| formula | space group | case | method | remark | highest zone-center phonon frequency [cm-1] |
|---|---|---|---|---|---|
| MnNi2 | P-3m1 | - | DFT-LDA | without LO-TO splitting | 297 |
| Na3Hg | Fm-3m, #225 | at p = 3 GPa | GGA-PBEsol | without LO-TO splitting | 180 |
| GeBi2Sb2Te7 | P3m1, #156 | - | rVV10 | without LO-TO splitting | 154 |
| MgBi2TiO6 | R-3, #148 | - | GGA-PBEsol | without LO-TO splitting | 686 |
| Sn3STe2 | P-3m1 | +2% uniaxial strain along [0001], other dimensions held | SevenNet-0 (machine-learned potential) | without LO-TO splitting | 183 |
| NbZn | P4/mmm, #123 | - | PET-MAD-S 1.6 (machine-learned potential) | without LO-TO splitting | 243 |
| Ta5W3 | Im-3m | - | PET-OMat-S (machine-learned potential) | without LO-TO splitting | 188 |
| MoTeSe | - | atomically thin sheet | rev-vdW-DF2 | without LO-TO splitting | 316 |